Computed values

amorphous multicomponent oxide with In, Ga and Zn cations in a mole ratio of 3:1:2, Zn atom (bonded to 4 O; 3.90 Å from the defect) at interstitial H (charge +1; as a hydroxyl; nearest metals In at 2.4 Å, In at 2.4 Å, Ga at 2.4 Å, Zn at 2.6 Å and Zn at 3.2 Å) by r²SCAN (remark: not checked against measurements; a learned potential made the glass; without the cell's charged background, about 0.2 eV higher per unit of positive charge; with the core hole its sign may differ) → Zn 1s BE shift (initial state only) vs. mean Zn BE of the defect-free film 0.25 eV, initial-state contribution to the Zn 1s binding energy shift, referenced to the same atom with no defect present 0.11 eV
SiGe etching by aqueous OH⁻ plus N(CH3)4⁺ (cluster SiH(GeH3)2-GeH3, Si-Ge bond broken), reactants plus 3 explicit H2O, preformed etchant complex conc. 1 M, associative mechanism by ωB97M-V/C-PCM//B3LYP-D4 (remark: this method missed its lab check; no saddle was found, so a constrained structure stands in for it) → G(TS2) − G(separated reactants) for the Si–Ge bond-breaking step at 25 °C 21.1 kJ/mol
GaAs(110) (clean surface), Al atom (bonded to O and 2 C, and to As of the surface) of intact adsorbed AlMe2(OiPr), adsorbate coverage of 0.74 per nm² by PBEsol ΔSCF on r2SCAN+rVV10 geometries (remark: its lab check passed, but had no case like this; its calibration, in a metal, may not carry over) → Al 2p3/2 core-level binding energy (CLBE, from the surface's pre-adsorption vacuum level, aligned to one measured peak) 77.96 eV
monoclinic hafnium(IV) oxide (P21/c), S_O–Ta_Hf, charge 0, spin 1/2, on the O site with 3 Hf at a mean 2.08 Å, about C1 symmetry, nucleus: S with 1 Ta at 2.32 Å, 2 Hf at 2.38 to 2.53 Å and 1 O at 2.66 Å, part of the defect, 2.32 Å from the atom with the most spin by HSE06 (remark: the isotropic part lacks core polarization) → A_iso(³³S) -7.76 MHz, ³³S axial hyperfine coupling constant b (where A∥ = a + 2b) 1.26 MHz
bare Pt(111) slab, C atom (in C6H5CoO; bonded to O and Co, and to Pt of the surface) of the adsorbed product of the step CoCp(CO)2 → Co(C5H5)(CO)* + CO*, adsorbate coverage of 0.94 per nm² by r2SCAN on r2SCAN+rVV10 geometries (remark: not fully relaxed in its magnetic state; the product may have lower forms) → C Bader charge (ground state) 0.90 e, QTAIM charge of C in the presence of the core hole, including the hole's charge 0.23 e, change in adsorbate Bader electron population from the ground state to the core-hole state (overestimates electron transfer) 1.04
O on C's site with added H near the interface of nitrided SiO2 on the polar faces of 4H-SiC, 3.3 Å into 4H-SiC from interface 1, Si face (0001) of 4H-SiC against nitrided SiO2 by HISS (remark: one site in one model; one charge is only metastable; the same calculation in HSE06 missed its lab check) → thermodynamic transition level ε(+2/+1) relative to the 4H-SiC valence band maximum -1.08 eV
bare hexagonal La2O3(0001) surface, S atom (in C2H5S; bonded to C, and to 3 La of the surface) of reacted EtSH (split into C2H5S (on La) and H (on O)), adsorbate coverage of 0.83 per nm² by PBEsol ΔSCF on r2SCAN+rVV10 geometries (remark: not checked against measurements; other products may be lower; a little less sure, as it converged slowly) → shift in sulfur 2p3/2 binding energy from that of sulfur bonded to hydrogen and carbon in ethanethiol vapour -3.34 eV
interstitial O2 molecule in a-InZnO with In:Zn = 2:1, averaged over sites neighbouring voids by HSE06 (relaxed in HSE06) (remark: a learned potential made the glass; not checked against measurements, and a related check on crystals missed) → (0/1-) charge transition level below the CBM 0.60 eV